Calculated properties

1. Cs₂K₂GaI₅ in C2, #5: DFT (PBEsol) shear modulus (Hill average) 4.96 GPa, Young's modulus (Hill average) 12.93 GPa, highest zone-centre vibration of the computed cell 104.1 cm⁻¹, energy of mixing from K4GaI5 and Cs4GaI5 in the I4 structure 12.65 meV/atom, Poisson's ratio (Hill average) 0.303, longitudinal speed of sound in a polycrystal 2.170 km/s
2. Sr₃La₄O₉ in R3, #146: BEEF-vdW volume 19.1 Å³ per atom
3. Ca₄GaSb in P4/mmm, #123: PET-MAD-S 1.6 (machine-learned potential) (remark: without LO-TO splitting) top optical phonon 206 cm⁻¹
4. SiGe₄C in P3m1, #156: HSE06 hybrid DFT energy of formation 0.45 eV per atom
5. TaTi₄C₅ in I4/m, #87: PET-OMAD-S (machine-learned potential) bulk modulus 258 GPa
6. VTaAl₆ in P4/mmm, #123: HISS (remark: doubtful: the average over energy may be far from the value at the Fermi level itself, and can even change the other way) density of states within about 0.2 eV of the Fermi level 0.052 states/eV per atom
7. VAu₃ in P4/mmm, #123, keeping the NbAu₃ lattice: r2SCAN meta-GGA density of states within about 0.2 eV of the Fermi level 0.904 states/eV per atom, mean Fermi velocity 3.660 10⁵ m/s, Drude plasma energy (mean over directions) 5.156 eV, Drude plasma energy (in the basal plane) 5.631 eV, Drude plasma energy (along c) 4.039 eV, resistivity times mean free path, ρλ (mean over directions) 8.916 10⁻¹⁶ Ω m²
8. HfTiZn in P4/nmm: HSE06 hybrid DFT lowest optical phonon at the zone centre (negative if imaginary) 96.41 cm⁻¹
9. SrTl₂O₂ in R-3m, #166: OFR2 (remark: doubtful: it includes the strain energy of another functional's geometry) energy of formation -1.55 eV per atom
10. Sr₂TlInBr₂Cl₄ in P1, #1: DFT (PBEsol) bulk modulus 18 GPa
11. Rb₂ZrCl₆ in R-3, #148, ε_biax = +2.4% in the (11-20) plane: HSEsol calculated smallest direct gap 4.774 eV
12. ordered CsKS₀.₅Se₀.₅ in R3m, #160: r2SCAN meta-GGA static permittivity 6.7